Simulation summary

wz-AlN:Ca,Hf with 8.33% Ca and 8.33% Hf as percentages of all cation sites, (0001) film, in-plane biaxial strain 0%, a single quasi-random Al₄₀Ca₄Hf₄N₄₈ configuration, best (lowest) unconstrained path found for reversing P in 48 f.u.; DFT-PBEsol (remark: not checked against measurements); ferroelectric switching energy barrier: 71.1 meV per formula unit
amorphous In-Ga-Zn-O (In:Ga:Zn = 2:1:2), O atom (bonded to 3 In and 1 Zn; 2.72 Å from the defect) at two interstitial H from a split H2 (charge 0; as one H on metal and a hydroxyl; the metals nearest to either H are Zn at 1.6 Å, In at 2.7 Å, In at 2.8 Å, Zn at 2.8 Å and In at 3.1 Å); HSE06 on r²SCAN geometries (remark: such values missed their lab check; a learned potential made the glass); ¹⁷O quadrupole coupling C_Q (eQV_zz/h): -3.05 MHz
Pmc2₁ MgZnO₂ with an Zr-for-Mg substitution level of 3.12% (6.6×10²⁰ cm⁻³), ordered alloy, periodic array of neutral dopants, at the undoped r2SCAN lattice, site symmetry m; DFT-r2SCAN (remark: not checked against measurements); average Zr nearest-neighbor distance: 1.986 angstrom; shortest bond length around Zr: 1.981 angstrom; maximum Zr–ligand bond length: 1.993 angstrom; off-site displacement of the zirconium atom: 0.12 angstrom; average distance from the original host atom to its nearest neighbors before substitution: 1.964 angstrom
cubic W (Pm3̄n, No. 223), Re_W, lowest-energy inequivalent site; optB86b-vdW on r²SCAN geometries (remark: not checked against measurements); Re defect formation energy (reference: elemental bulk Re): -0.23 eV
diffusion of the interstitial C along the coincidence interface of Si-terminated CoSi2(111) with β-Si3N4(0001), 4:1 heterointerface supercell, azimuthal angle 0°, misfit strain of -1.2% and -1.2% accommodated in Si₃N₄; DFT-PBEsol (remark: the same calculation in r2SCAN missed its lab check; an idealized interface; depends on the coverage, as the cell is narrow); activation energy for migration along [1̄01]: 1.45 eV; activation energy for migration along [12̄1]: 1.45 eV
the aqueous equilibrium [V(H2O)6]³⁺ + C6H4O2²⁻ ⇌ [V(C6H4O2)(H2O)4]⁺ + 2 H2O, ligand, in any protonation state: catecholate; LC-ωPBE-D3(BJ)/SMD//B3LYP-D4 with no outer waters (remark: the same calculation in ωB97M-V/SMD missed its lab check; the method's mean absolute error on like measurements is 10.4 log units); lg K for complex formation at 25 °C: 45.8
RuTi (Pm-3m), F trapped at a vacancy of Ru; PBEsol on rescaled r²SCAN geometries (remark: not checked against measurements); log₁₀ c_v for 50% F trapping at 100 °C (c_v in vacancies per host atom): -48.5; log₁₀ c_v for 50% F trapping at 400 °C (c_v in vacancies per host atom): -27.0; log₁₀ c_v for 50% F trapping at 800 °C (c_v in vacancies per host atom): -17.0
cubic GaAs (F4̄3m, No. 216), gold on the gallium sublattice at the Ga-core 30° Shockley partial dislocation, Burgers vector 1/6⟨112⟩, line along ⟨110⟩, glide plane (111), core structure: glide set, with its core atoms paired along the line, one defect per 16.0 Å of line; DFT-r2SCAN (remark: not checked against measurements); (+1/0) transition level above the bulk valence band maximum for the defect at the dislocation core: 0.29 eV; charge transition level ε(+1/0) in the bulk, relative to the VBM: 0.02 eV; charge transition level ε(0/-1) in the bulk, relative to the VBM: 0.27 eV; charge transition level ε(-1/-2) in the bulk, relative to the VBM: 0.57 eV
Cl/Ge(001)-(2×1), reaction AsH3(g) + Cl* → AsH2* + HCl(g) (exchange with a surface group; the two bonds swap partners) at a surface Sn atom next to Ge, 2.56 nm² supercell; HSE06-D3(BJ)//r²SCAN+rVV10 (remark: not checked against measurements); energy of adsorption before reaction, with negative values for bound states: -0.28 eV; overall reaction energy, from separated reactants to separated products: -0.22 eV; reaction energy from separated reactants to adsorbed products, before desorption: -0.31 eV; energy needed to release the adsorbed product into the gas phase: 0.09 eV
ZrSiO4 (I41/amd), P on Si's site next to Y on Zr's site, charge +1, spin 1/2, about Cs symmetry, nucleus: Y with 8 O at 2.20 to 2.50 Å, part of the defect, 2.5 Å from the atom with the most spin; DFT-HSE06 (remark: the isotropic part lacks core polarization); ⁸⁹Y isotropic hyperfine coupling constant: 2.52 MHz; A_dip(⁸⁹Y) (A∥ = A_iso + 2A_dip): 0.04 MHz
H₂O* dissociation to OH* + H* on N(CH₃)₂/Mo(321) with 3.6 N(CH₃)₂ species/nm², supercell area of 1.11 nm²; rev-vdW-DF2 (remark: not checked against measurements); reaction energy with each species adsorbed separately: -1.82 eV
amorphous In-Ga-Zn oxide (In:Ga:Zn = 3:1:2), Zn atom (neighbours O at 1.88, 1.93, 1.99 and 2.11 Å; nearest metal Ga at 3.14 Å; 2.43 Å from the defect) at interstitial H (charge +1; as a hydroxyl; nearest metals Zn at 2.4 Å, In at 2.5 Å, Zn at 2.7 Å, In at 2.8 Å and Ga at 2.8 Å); DFT-r2SCAN (remark: such values missed their lab check; a learned potential made the glass); ⁶⁷Zn quadrupolar coupling constant C_Q: 24.5 MHz; η (EFG): 0.47
reaction Sc(Cp)* → Sc(cyclo[CCHCHCHCH])* + H* on Al/Sc-terminated Al3Sc(111) precovered with 6.9 Sc per nm², supercell area of 1.16 nm²; RPBE//rev-vdW-DF2 (remark: this method puts whole depositions too far uphill; the program warned about an electronic state); reaction energy with each species adsorbed separately: -0.44 eV
surface-hydroxylated (0001) α-Al₂O₃ (areal density of bridging OH = 15.3 nm⁻²), C atom (in C10H14IrO4; bonded to 3 H and C; C-C 1.52 Å; one of 2 alike) of the adsorbed product of the step O-H* + Ir(acac)3 → O-Ir(acac)2* + Hacac, coverage = 0.73/nm2; r²SCAN on r²SCAN+rVV10 geometries (remark: the product may have lower forms); C Bader charge (ground state): -0.05 e; net Bader charge of the core-ionized carbon atom, core-hole charge included: -1.12 e; adsorbate Bader electron gain in the core-hole state (overstates charge transfer): 0.13; difference between the highest and lowest initial-state C 1s shifts of like atoms: 0.09 eV
otherwise clean Si₀.₅Ge₀.₅(001)-(2×1), reaction Cl* + H* → HCl(g) (recombinative desorption) at the two atoms of one dimer (Si-Cl and Si-H), 2.46 nm² supercell; RPBE//r²SCAN+rVV10 (remark: not checked against measurements; one random arrangement of the alloy); energy change of reaction, final state = separated products: 2.24 eV
amorphous GaZnO_x (Ga/Zn = 1/2), O atom (bonded to 1 Ga and 3 Zn; to 1 Ga and 2 Zn without the defect; 3.41 Å from the defect) at interstitial H (charge -1; as H on metal; nearest metals Zn at 1.6 Å, Zn at 1.6 Å, Ga at 3.0 Å, Zn at 3.5 Å and Zn at 3.6 Å); DFT-r2SCAN (remark: not checked against measurements; a learned potential made the glass; usually not the lowest form at this charge; includes a lasting rearrangement of the glass; without the cell's charged background, about 0.2 eV higher per unit of positive charge; with the core hole its sign may differ); initial-state contribution to the O 1s binding energy shift from the average over O atoms in the defect-free film: 0.34 eV; initial-state O 1s core-level binding energy shift relative to the same atom in the defect-free structure: 0.18 eV
Ni at the Cu(111)/C-terminated 3C-SiC(1̄1̄1̄) coincidence interface, lowest-energy site, one solute atom per 0.72 nm², 13:9 surface unit cell match, twist angle 13.9°, SiC strain -1.4% and -1.4%; DFT-r2SCAN (remark: an idealized interface, with no sites tried inside the SiC); d_min(Ni-Cu) at the Ni solute: 2.47 angstrom; Bader charge of solute Ni: -0.10 e; m_Hirshfeld of the Ni solute: 0.00 Bohr magnetons; Ni solute Voronoi volume: 11.2 Å3
monoclinic ZnGaInO₄ (P2/m, No. 10), N_O–Zn_Ga center, cation-ordered structure, O site coordinated by 2 Ga + 2 Zn, average distance 1.99 Å, total magnetic moment 2 μB for q = +2 and 1 μB for q = +1, metastable configuration for q = +2; HSE06 + one-dimensional multiphonon theory (remark: one charge is never the lowest (negative U); other routes probably dominate; such values missed their lab check badly, and real capture can be far faster); direct nonradiative multiphonon electron capture cross section at room temperature, initial charge state +2: 2.8e-15 cm²; direct nonradiative multiphonon electron capture cross section at T = 150 K, initial charge state +2: 3.5e-15 cm²; direct nonradiative multiphonon electron capture cross section at T = 450 K, initial charge state +2: 2.4e-15 cm²; electron capture coefficient C_n at room temperature by direct multiphonon capture, initial charge state +2: 6.5e-08 cm³/s; thermal activation energy of σ_n near 300 K, electron capture at q = +2: -0.01 eV; direct multiphonon hole capture cross-section at room temperature, charge state +1: 1.4e-19 cm²
hexagonal ZnO (P63mc) in which Ta substitutes for 1.39% of the Zn (dopant concentration 5.9×10²⁰ cm⁻³), neutral dopants in a periodic supercell, lattice constants fixed at the undoped r2SCAN values, 3m site symmetry, without SOC; TASK on r²SCAN geometries (remark: the same calculation in HSE06 missed its lab check; another form is close in energy, and other methods may prefer it); rigid-band blue shift of the absorption edge of the undoped host at the same electron density: 0.882 eV; Drude effective mass of the dopant-free host with as many conduction electrons, modelled with rigid bands: 0.398 mₑ; unscreened plasma frequency ħω_p (rigid-band model of the undoped host, same electron density): 1.43 eV
hydroxylated monoclinic HfO2(-111), with 2.3 terminal OH and 2.3 bridging OH per nm², band of the Si-O stretch of O bonded to Hf and Si (one mode per cell) at the reacting site after the step O-H* + SiH3(NSi2H6) → O-SiH3* + disilazane, 1.3 nm² cell; r²SCAN+rVV10 (remark: the product may have lower forms); average bond length for the stretching mode: 1.639 angstrom; bond-parallel Cartesian force constant k_∥ between the two bonded atoms: 24.2 eV/Å²
cubic ZrC (Fm3̄m, No. 225), Auᵢ; RPBE on r²SCAN geometries (remark: not checked against measurements; it pushes an atom of C off its site); Au defect formation energy (reference: elemental bulk Au): 6.40 eV
gaseous NbF2Cl, name: chlorodifluoroniobium; binary-encounter-Bethe (BEB) theory on G0W0 levels//ωB97X-D3(BJ) (remark: not checked against measurements); total electron-impact ionization cross section at 70 eV: 10.3 Å²; total electron-impact ionization cross section at 100 eV: 10.3 Å²; total electron-impact ionization cross section at 200 eV: 8.62 Å²; total electron-impact ionization cross section at 500 eV: 5.30 Å²; total electron-impact ionization cross section at 1000 eV: 3.28 Å²
AlHF₂(a) → AlF₂(a) + H(a) on RuAl(110)-Al/Ru; RPBE//rev-vdW-DF2 (remark: the top lies below the separated reactants or products); activation barrier relative to the adsorbed reactant: 0.09 eV; transition-state energy referenced to the vapor-phase reactant: -2.00 eV
GaInAs₂, Ga knock-on, ZB with CuAu ordering, 4 As nearest neighbours, 144-atom cell, 0 K, PKA direction ~3° off [111], 5° off the nearest-neighbour bond, straight-line miss distance 0.2 Å at the As atom 2.5 Å ahead; r²SCAN molecular dynamics; largest single-atom E_kin excluding the struck atom, following a recoil of 6.91 eV: 4.7 eV; largest single-atom E_kin excluding the struck atom, following a recoil of 8.29 eV: 5.9 eV; largest single-atom E_kin excluding the struck atom, following a recoil of 9.95 eV: 7.2 eV; largest single-atom E_kin excluding the struck atom, following a recoil of 11.9 eV: 8.9 eV; largest single-atom E_kin excluding the struck atom, following a recoil of 13.1 eV: 9.9 eV; largest single-atom E_kin excluding the struck atom, following a recoil of 14.3 eV: 11.0 eV